DFT results

PBEsol predicts that phosphorus incorporated on the carbon sublattice in trigonal Si3C (P3m1) (doped with 11.1% phosphorus) has a D(E) averaged from about 0.4 eV below to about 0.4 eV above EF of 0.208 states/eV per atom. PBEsol predicts that rhombohedral Zr3CN (R32) has a D(E) averaged from about 0.4 eV below to about 0.4 eV above EF of 0.606 states/eV per atom. PBE predicts that monoclinic Al2Cu (C2/m) (remark: doubtful) has a D(E) averaged from about 0.4 eV below to about 0.4 eV above EF of 0.341 states/eV per atom. PBE predicts that Ti3MoSi4 (Pmmm) (under -1.5% of biaxial strain in the (010) plane (on the ordered crystal's own axes)) has a D(E) averaged from about 0.4 eV below to about 0.4 eV above EF of 0.602 states/eV per atom. PBEsol gives zirconium incorporated on the titanium sublattice in orthorhombic TiTaAl4 (Amm2) (doped with 25% zirconium) a D(E) averaged from about 0.4 eV below to about 0.4 eV above EF of 0.424 states/eV per atom. PBEsol+D3(BJ) predicts that germanium incorporated on the tin sublattice (site 1 of 2) in orthorhombic Ag5CuSn2 (Pmm2) (doped with 25% germanium) (remark: doubtful) has a D(E) averaged from about 0.4 eV below to about 0.4 eV above EF of 0.250 states/eV per atom. PBEsol predicts that neutral nitrogen on the carbon site in rhombohedral Ti2CN (R-3m) (simulation box of 32 atoms) has a D(E) averaged from about 0.4 eV below to about 0.4 eV above EF of 0.318 states/eV per atom. PBE+D3(BJ) gives phosphorus incorporated on the sulfur sublattice in 1T-TaS2 (site fraction 1/18) a D(E) averaged from about 0.4 eV below to about 0.4 eV above EF of 0.433 states/eV per atom. LDA predicts that the neutral carbon self-interstitial in trigonal Ti2HfCN2 (P3m1) (simulation box of 24 atoms) has a D(E) averaged from about 0.4 eV below to about 0.4 eV above EF of 0.341 states/eV per atom. PBEsol gives triclinic ZnIn3Al6 (P1) (remark: doubtful) a D(E) averaged from about 0.4 eV below to about 0.4 eV above EF of 0.402 states/eV per atom. r²SCAN gives bromine incorporated on the sulfur sublattice (next to 3 V) in hexagonal WVS4 (P-6m2) (doped with 25% bromine) (remark: doubtful: the average over energy may be far from the value at the Fermi level itself, and can even change the other way) a D(E) averaged from about 0.4 eV below to about 0.4 eV above EF of 0.083 states/eV per atom. r²SCAN+rVV10 gives tetragonal Ba3Sr3GaBiO2 (P-4m2) a D(E) averaged from about 0.4 eV below to about 0.4 eV above EF of 0.231 states/eV per atom. LDA gives trigonal PtSeTe (P3m1) a D(E) averaged from about 0.4 eV below to about 0.4 eV above EF of 0.336 states/eV per atom. LDA gives tin incorporated on the titanium sublattice in orthorhombic TiSe (Pnma) (doped with 12.5% tin) a D(E) averaged from about 0.4 eV below to about 0.4 eV above EF of 0.647 states/eV per atom. PBE gives boron incorporated on the carbon sublattice (site 1 of 3) in rhombohedral Hf4ZrC5 (R-3m) (doped with 20% boron) a D(E) averaged from about 0.4 eV below to about 0.4 eV above EF of 0.178 states/eV per atom. PBE gives C11b WSi2 a D(E) averaged from about 0.4 eV below to about 0.4 eV above EF of 0.131 states/eV per atom.